Calculated properties

crystal	space group	system	method	remark	result
bixbyite indium sesquioxide	Ia-3	Y at the In position (Y_In), In(C2) site, q = +2, without phonon-carrier scattering	PBEsol (partly with r²SCAN force constants) + T-matrix and Boltzmann transport	the same calculation in r2SCAN missed its lab check on dopants that give free carriers; the defect's scattering is probably a little low	threshold defect concentration (lowering the lattice thermal conductivity at 300 K by 10%) 5.4e+19 cm⁻³; threshold defect concentration (lowering the lattice thermal conductivity at 300 K by 50%) 9e+20 cm⁻³
corundum-type gallia	-	Cr at the Ga position (Cr_Ga), zero charge, 3 unpaired e⁻, directional avg.	PBEsol (partly with r²SCAN force constants) + T-matrix and Boltzmann transport	the same calculation in r2SCAN missed its lab check; leaves out scattering by the defect's spin or reorientation	threshold defect concentration (lowering the lattice thermal conductivity at 300 K by 10%) 6e+20 cm⁻³
c-boron arsenide	-	Fe interstitial (Fe_i), +1 charge state with 3 unpaired e⁻, excluding scattering by free carriers	PBEsol (partly with r²SCAN force constants) + T-matrix and Boltzmann transport	the same calculation in r2SCAN missed its lab check on dopants that give free carriers; leaves out scattering by the defect's spin or reorientation; rough, as its electronic state depends on the k-points; sensitive to a small gap between the defect's levels	threshold defect concentration (lowering the lattice thermal conductivity at 300 K by 10%) 4.4e+17 cm⁻³; threshold defect concentration (lowering the lattice thermal conductivity at 300 K by 50%) 4.6e+18 cm⁻³
MgO	Fm-3m	interstitial C, charge +4, no free-carrier scattering	HSE06 (partly with r²SCAN force constants) + T-matrix and Boltzmann transport	the same calculation in r2SCAN missed its lab check on dopants that give free carriers; the defect's scattering is probably a little low	threshold defect concentration (lowering the lattice thermal conductivity at 300 K by 10%) 1.3e+19 cm⁻³; threshold defect concentration (lowering the lattice thermal conductivity at 300 K by 50%) 1.8e+20 cm⁻³